Simulation summary

1. bare W(110), (cyclopentadienyl)tris(dimethylamido)hafnium adsorbed on a full inhibitor layer of hexafluoroacetylacetone (enol) (bound by Hhfac → C5HO2F6* + ½ H2; 2.0 per nm²), 1.48 nm² cell: r2SCAN+rVV10 (remark: not checked against measurements) adsorption energy for molecular (undissociated) adsorption, negative if favorable -1.06 eV
2. methylated amorphous SiO2 with 2.8 × 10¹⁴ Si-CH3/cm² and 1.4 × 10¹⁴ OH/cm² (SiOCH model), tetrakis(dimethylamido)hafnium adsorbed on a full inhibitor layer of bis(dimethylamino)dimethylsilane (bound by SiMe2(NMe2)2 + H* → SiC4H12N* + C2H7N; 0.7 per nm²), 1.45 nm² cell: HSE06-D3(BJ)//r2SCAN+rVV10 (remark: not checked against measurements; one patch of a glass that a learned potential made; the slab may have a lower form) adsorption energy for molecular (undissociated) adsorption, negative if favorable -0.94 eV
3. NH2/NH-terminated amorphous Si3N4 (4.3 NH2/nm², 4.3 NH/nm²), H2 adsorbed on a full inhibitor layer of methanesulfonic acid (bound by MeSO3H + NH2* → CH3SO3* + NH3; 3.4 per nm²), 1.16 nm² cell: rev-vdW-DF2//r2SCAN+rVV10 (remark: r2SCAN+rVV10 missed its lab check on layers' densities and losses; one patch of a glass that a learned potential made; the slab has a lower form) adsorption energy for molecular (undissociated) adsorption, negative if favorable -0.07 eV
4. pristine Ru(0001), RuO4 adsorbed on a full inhibitor layer of C6H6 (bound by C6H6 → C6H6*; 2.5 per nm²), 1.57 nm² cell: rev-vdW-DF2//r2SCAN+rVV10 (remark: not checked against measurements) adsorption energy for molecular (undissociated) adsorption, negative if favorable -1.54 eV
5. bare TiN(100), tricarbonyl(2,3-dimethylbutadiene)ruthenium adsorbed on a full inhibitor layer of acetylacetone (enol) (bound by Hacac → C5H7O2* + ½ H2; 3.4 per nm²), 1.78 nm² cell: optB88-vdW//r2SCAN+rVV10 (remark: not checked against measurements; its electronic state is in doubt) adsorption energy for molecular (undissociated) adsorption, negative if favorable -0.64 eV
6. amorphous Al2O3 with 7.2 OH per nm², tricarbonyl(trimethylenemethane)ruthenium adsorbed on a full inhibitor layer of aniline (bound by aniline + OH* → C6H6N* + H2O; 4.5 per nm²), 1.11 nm² cell: optB88-vdW//r2SCAN+rVV10 (remark: not checked against measurements; one patch of a glass that a learned potential made; the slab has a lower form) adsorption energy for molecular (undissociated) adsorption, negative if favorable -0.62 eV
7. pristine Mo(110), MoCl5 adsorbed on a full inhibitor layer of trimethylamine (bound by NMe3 → C3H8N* + ½ H2; 3.3 per nm²), 1.54 nm² cell: rev-vdW-DF2//r2SCAN+rVV10 (remark: not checked against measurements; the inhibitors move aside, over an unknown barrier) adsorption energy for molecular (undissociated) adsorption, negative if favorable -3.99 eV